First-principles data

Task: estimate the r2SCAN result for a neutral Ca vacancy in CaInN (space group P4/nmm) (24-atom cell).
Answer: average nearest-neighbor outward relaxation at the defect site 0.167 Å and largest displacement of a host atom 0.183 Å

Task: estimate the HSE06 result for the Ag<sub>5</sub>Cu<sub>4</sub>(10-10) surface (space group P-3m1) (9.6 Å film).
Answer: WF 4.15 eV

Task: estimate the r2SCAN result for Cu<sub>3</sub>FrNa<sub>2</sub>P<sub>2</sub> (space group R-3m).
Answer: calculated VBM–CBM gap 0.60 eV

Task: estimate the WC result for P-site Si (site 3 of 4) in As<sub>2</sub>In<sub>7</sub>P<sub>4</sub>Sb (space group Cm) (1 in 12).
Answer: calculated energy gap between occupied and unoccupied states 0.000 eV

Q: What does BEEF-vdW give for the AuCu<sub>4</sub>(010) surface (space group Immm) (3.5 Å film) (remark: doubtful)?
A: The DOS within ~0.2 eV of E<sub>F</sub> is 0.320 states/eV per atom.

Task: estimate the SevenNet-l3i5 (machine-learned potential) result for As<sub>3</sub>Ga<sub>2</sub>In<sub>2</sub>Sb (space group Cm).
Answer: compression modulus 46 GPa

Task: estimate the r2SCAN result for LaMo<sub>2</sub>O<sub>8</sub>Y (space group I-4m2).
Answer: crystallographic density D<sub>x</sub> 4.976 g/cm^3, mean nearest-neighbor separation 1.921 Å, unit cell dimension a 7.367 Å, c 6.737 Å, mean interatomic distance between lanthanum and its 8 nearest neighbouring atoms 2.491 Å and mean interatomic distance between yttrium and its 8 nearest neighbouring atoms 2.409 Å

Q: What does HSE06@PBE give for the rutile HfO<sub>2</sub>(001) surface (space group P4<sub>2</sub>/mnm) (9.6 Å film)?
A: The calculated lowest direct band-gap energy E<sub>dir</sub> is 5.556 eV.
Measurements on bulk HfO2 (phase not stated) find a smallest direct gap of 5.9 eV.